Computed values

formula & space group & system & method & remark & result \\
\hline
binding of neutral C4H6O6 to [B(OH)3] in water yielding [B(C4H4O6)(OH)] and 2 H2O & - & ligand, in any protonation state: L-tartrate & LC-ωPBE-D3(BJ)/SMD//B3LYP-D4 with no outer waters & not checked against measurements, and ωB97M-V/SMD's mean absolute error on binding constants is 8.1 log units & log_10 K (25 °C) -2.4 \\
B2 LuZn & Pm-3m & r2SCAN structure & DFT (PBEsol) & - & product of bulk resistivity and electron mean free path, ρ₀λ, for constant mean free path 10.5 ×10⁻¹⁶ Ω m² \\
gaseous Ru(C6H6)2 & - & name: bis(benzene)ruthenium & r2SCAN-D4//ωB97X-D3(BJ) & not checked against measurements & ionisation energy (vertical) 6.34 eV; AIE 5.46 eV \\
Cl_Sc at the Σ5 (210)[001] STGB in L1₂ Al3Sc & - & substituting on the most open Sc site, one solute atom per 1.12 nm² & r2SCAN meta-GGA & not checked against measurements; the solute relaxes over 1 Å off that site & segregation energy relative to a substitutional site in bulk Al3Sc (negative = favorable segregation) -1.32 eV \\
Si(111), with one H on each top Si atom, after replacing 5.2 H per nm² by Br & - & removal of one surface atom as SiBr(g), 1.15 nm² cell & rev-vdW-DF2//r2SCAN+rVV10 & not checked against measurements; an upper bound & removal energy of the most easily removed site found, with surface species providing any ligands 5.71 eV \\
2H-stacked MoSe2 (P63/mmc) in which arsenic substitutes for 1.56% of the selenium atoms (impurity density 5.0×10²⁰ cm⁻³) & - & bulk layered crystal, periodic array of neutral dopants, at the undoped r2SCAN+rVV10 lattice & r2SCAN on r2SCAN+rVV10 geometries & the same calculation in HSE06 missed its lab check & effect of spin-orbit interaction on the optical effective mass m*_opt (pure host, rigid bands, equal hole count) 0.0 % \\
α-Al2O3 & R-3c, No. 167 & C dopant on an O site complexed with an O monovacancy, in its lowest form at each charge & HSE06 hybrid DFT & the supercell may bias an open shell's anisotropy; its two charges lie on unlike sites or axes; not checked against measurements & ε(+1/0) − E_VBM at ΔV/V = -1.5% (hydrostatic) 4.009 eV; ε(+1/0) − E_VBM at ΔV/V = +1.5% (hydrostatic) 3.990 eV; (+1/0) charge transition level above the VBM at -2% biaxial strain in the (001) plane 3.659 eV; (+1/0) charge transition level above the VBM at +2% biaxial strain in the (001) plane 4.059 eV; (+1/0) charge transition level above the VBM at -1% strain under uniaxial stress along [100], most favorable defect orientation 3.897 eV; (+1/0) charge transition level above the VBM at +1% strain under uniaxial stress along [100], most favorable defect orientation 3.961 eV \\
dissociative electron attachment to gas-phase TaO2Cl yielding O⁻ and TaOCl & - & - & ωB97M-V//ωB97X-D3(BJ) & not checked against measurements; a ground state's spin is unsure; spin-contaminated; lacks the spin-orbit correction & thermochemical threshold at 0 K 5.39 eV \\
rupture of the Si–Cl bond in SiCl3-Cl by hydrolysis in aqueous medium with HF as promoter & - & 3 further explicit waters, etchant at 1 mol/L, associative path & ωB97M-V/SMD//B3LYP-D4 & this method missed its lab check & third-intermediate (adduct) electronic energy relative to the reactants at infinite separation -42.7 kJ mol⁻¹; electronic energy change from the isolated reactants to the fourth TS (cleavage of the silicon–chlorine bond) -34.3 kJ mol⁻¹; ΔEel(separated reactants → product complex) -79.2 kJ mol⁻¹ \\
AlMe2Cl adsorbed on fluorinated β-Ga2O3(010), with 2.9 terminal F and 8.7 bridging F per nm² & - & coverage 0.73 per nm², intact & r2SCAN+rVV10 & not checked against measurements; the surface is metastable, as it has a lower form; at best metastable, as a reacted form is lower in r2SCAN+rVV10 & ΔE_ads relative to ½ [Al(CH3)2Cl]2(g) -1.72 eV \\
the gas-phase dissociative electron attachment e⁻ + GeH2(NMe2) → GeH2 + NMe2⁻ & - & - & B2GP-PLYP-D3(BJ)//ωB97X-D3(BJ) & not checked against measurements & thermochemical threshold at 0 K 1.73 eV \\
4H-SiC & P63mc & vacancy of Si next to interstitial H, 4H polytype, charge -1, spin 1, on the hexagonal site of Si, about C3v symmetry, nucleus: C with 3 Si at 1.83 Å, with the most spin, mean of 3 alike & HSE06 hybrid DFT & - & isotropic HFCC for ¹³C 59.2 MHz; dipolar part of the ¹³C hyperfine interaction, (A∥ − A_iso)/2 23.2 MHz; spin density integrated over the atom's Voronoi cell 0.520 electrons; net s-electron spin within the atom's projector augmented-wave sphere 0.025 electrons; p-orbital spin population in the atom's PAW sphere 0.267 electrons \\
HCHO adsorbed on Al/Ir-terminated IrAl(110) & - & - & rev-vdW-DF2 & this method missed its lab check on binding energies & free energy of adsorption with harmonic vibrational contributions at 200 °C and 10 Pa -0.01 eV; free energy of adsorption with harmonic vibrational contributions at 300 °C and 10 Pa 0.26 eV; free energy of adsorption with harmonic vibrational contributions at 400 °C and 10 Pa 0.52 eV \\
rhombohedral LaAlO3 & R-3c & Cu on Al's site, in its lowest form at each charge & DD-r2SCAN & rough, as the host's stress is far from linear; not checked against measurements & minimum principal component of the elastic dipole tensor, charge state -2, Fermi level at the valence band maximum (positive for expansion) 17.6 eV; intermediate principal double-force moment of the defect (elastic dipole, positive = expansive), charge -2, Fermi level at the top of the valence band 19.8 eV; elastic dipole tensor, max. principal value (q = -2, EF at VBM, > 0 for expansion) 19.8 eV \\
Sr-doped wurtzite ZnO with Sr on 33.3% of cation sites & - & stress-free, one quasi-random Zn32Sr16O48 cell, single domain & DFT-LDA & the same calculation in r2SCAN+rVV10 missed its lab check; linear only in small strains & d33,f (clamped film, along c) 10.82 pm/V \\
InGaZnO4 (amorphous, low density, 5.24 g/cm³) & - & Ga atom (bonded to 4 O; 3.96 Å from the defect) at interstitial H (charge -1; as a hydroxyl; nearest metals Ga at 2.5 Å, In at 2.6 Å, Zn at 2.8 Å, In at 3.0 Å and In at 3.1 Å) & r2SCAN meta-GGA & such values missed their lab check; a learned potential made the glass; metals trap two of the electrons, and in HSE06 such forms are almost never as stable as charge +1 & ⁷¹Ga QCC (C_Q) -14.2 MHz; EFG asymmetry parameter η 0.46 \\
gaseous B(NH2)2⁻ & - & singlet, anion of: diamidoboron & ωB97X-D3(BJ) & - & distance between the central B atom and a coordinating N atom 1.446 angstrom; N-B-N bond angle 112 deg \\
reaction BC* → B* + C* on Ni/Si-terminated NiSi(111) & - & - & r2SCAN+rVV10//rev-vdW-DF2 & not checked against measurements; the surface itself rearranges & reaction energy with each species adsorbed separately -0.04 eV \\
ruthenium interstitial in amorphous La2O3 & - & charge +2, mean over cells & r2SCAN meta-GGA & a learned potential made the glass & Bader net charge qB of Ru at the initial site of the migration path 0.95 e; total magnetic moment in the initial state of migration 2 μB; distance between Ru and the closest neighboring atom in the initial configuration for migration 1.95 angstrom; E_strain of the glass (initial state of migration) 1.50 eV \\
TiN(111) bearing a full monolayer of O on the next N sites, one third of them capped with H, vs. amorphous HfO2 at 6.7 OH/nm² & - & initial uptake of tetrakis(dimethylamido)hafnium after the inhibitor butylphosphonic acid (100 Pa; a layer with a one-molecule gap in each cell wherever it stays), precursor at 10 Pa & transition-state theory on rev-vdW-DF2//r2SCAN+rVV10 (no better than guessing on published processes) & this method missed its lab check on sticking probabilities; first steps on ideal surfaces, not a film's selectivity; one patch of a glass that a learned potential made; the limits are for a further step that takes 1 s or no time; this approach missed its lab check on selectivity; uptake on HfO2 may be too high; uptake on oxidised TiN is rough & lower bound of log10 of the oxidized-TiN-to-HfO2 uptake-rate ratio at 150 °C 0.0; lower bound of log10 of the oxidized-TiN-to-HfO2 uptake-rate ratio at 250 °C 0.1; lower bound of log10 of the oxidized-TiN-to-HfO2 uptake-rate ratio at 350 °C 1.2; upper bound on log10(rox-TiN/r_HfO2) at 150 °C 2.9; upper bound on log10(rox-TiN/r_HfO2) at 250 °C 4.3; upper bound on log10(rox-TiN/r_HfO2) at 350 °C 5.3 \\
an isolated pair of neutral Ni and Ba atoms & - & lowest electronic state found, positive if the Ba end is positive & scalar-relativistic r2SCAN & - & permanent dipole moment (PDM) at R = 1.3 Å 5.31 D; permanent dipole moment (PDM) at R = 1.4 Å 5.39 D; permanent dipole moment (PDM) at R = 1.5 Å 5.39 D; permanent dipole moment (PDM) at R = 1.6 Å 5.37 D; permanent dipole moment (PDM) at R = 1.8 Å 5.41 D; permanent dipole moment (PDM) at R = 2 Å 5.60 D \\
hydroxylated m-ZrO2(-111) at a bridging OH coverage of 4.5 nm⁻² & - & Zr atom (in C9H17N2O3Zr; bonded to 2 N and 3 C, and to 2 O of the surface) of the adsorbed product of the step O-Zr(C5H5)(NMe2)2* + O3 → O-Zr(NMe2)2(C5H5O3)* (earlier: ZrCp(NMe2)3 binds at O-H and loses NMe2 as HNMe2), coverage 0.75 per nm² & r2SCAN+rVV10 & the product may have lower forms & minimum Zr–N bond length 2.23 angstrom; longest Zr–N bond length 2.27 angstrom; minimum Zr–C bond length 2.50 angstrom; longest Zr–C bond length 2.61 angstrom; smallest r(Zr–O) to a substrate atom 1.89 angstrom; longest Zr–O bond length to the surface 2.17 angstrom \\
CpH(ads) on W(110) & - & - & RPBE//rev-vdW-DF2 & the same calculation in rev-vdW-DF2 missed its lab check & E_ads (negative if bound) -1.24 eV; E_form using CH4 gas and H2 gas as references 5.26 eV \\
beta-Si3N4 & P6_3/m, No. 176 & Fe dopant on a Si site, charge +1, spin 5/2, about Cs symmetry, nucleus: Fe with 4 N at 1.84 to 2.00 Å, part of the defect and with the most spin & r2SCAN on HSE06 geometries & a state with opposed spins is lower; not HSE06's ground state & spin density integrated over the atom's Voronoi cell 3.544 electrons \\